{"compound": "o-HfO2(101) surface (polar Pca21 phase)", "system": "polar axis c, with water at a chemical potential of -1.0 eV from a free molecule's energy at 0 K, lowest termination found, mean of both sides, with H⁺ taken off on the polarization's positive face and H⁺ added on its negative one", "method": "r2SCAN+rVV10", "remark": "not checked against measurements", "water coverage [H2O per nm²]": 8.2}